DFT results

NiPtBi4 (space group P21/c, monoclinic)
functional: r2SCAN+rVV10
small-sphere absorption in water over the 400–700 nm range: 11 μm²/μm³
small-sphere absorption in water over the 700–1350 nm range: 2.9 μm²/μm³

Ca2CrO4 (space group Pna21, orthorhombic)
functional: r2SCAN+U
magnetization M: 0.0 μB/atom

CeAgI4 (space group P2/m, monoclinic)
functional: r2SCAN+rVV10
NN Ag–I separation: 3.03 angstrom
NN Ce–I separation: 3.10 angstrom

Y2Mg3Ni2 (space group C2/m, monoclinic)
functional: r2SCAN
V/N: 21 Å³/atom

NaHg2O2I (space group P6222)
functional: r2SCAN
ab-plane effective electron mass: 0.35 mₑ
m_e* along c: 0.95 mₑ

BaPbSnCl6 (space group P42nm, tetragonal)
functional: r2SCAN+rVV10
Ba 5p orbital occupancy per atom: 6.0
VBM-referenced center of mass of the occupied Ba 5p partial DOS: -11.89 eV
Pb 6s orbital occupancy per atom: 2.0
VBM-referenced center of mass of the occupied Pb 6s partial DOS: -6.66 eV
Pb 6p orbital occupancy per atom: 1.2
Sn 5s orbital occupancy per atom: 2.0

Ni2VAl (space group Fm-3m, cubic)
functional: r2SCAN
interband ε_2 at 0.5 eV: 61
interband ε_2 at 0.75 eV: 42
interband ε_2 at 1 eV: 26
interband ε_2 at 1.25 eV: 22
interband ε_2 at 1.5 eV: 17
interband ε_2 at 2 eV: 16

ScPdAs (space group P21/m, monoclinic)
functional: r2SCAN
avg. Bader charge (Sc): 1.62 e
avg. Bader charge (Pd): -0.55 e
avg. Bader charge (As): -1.06 e

GaVMo3S8 (space group R3m, rhombohedral)
functional: r2SCAN
V/N: 18 Å³/atom

BaUMoO6 (space group C2/c, monoclinic)
functional: r2SCAN+U
separation of the two highest valence bands in the VBM spin channel: 0.00 eV

Y8RuPd2 (space group C2/m, monoclinic)
functional: r2SCAN
avg. Bader charge (Y): 1.15 e
avg. Bader charge (Ru): -3.52 e
avg. Bader charge (Pd): -2.85 e

Nb4FeCo (space group I422, tetragonal)
functional: r2SCAN
worst-axis resistivity scaling figure of merit ρ_0 × λ: 20.2 ×10⁻¹⁶ Ω m²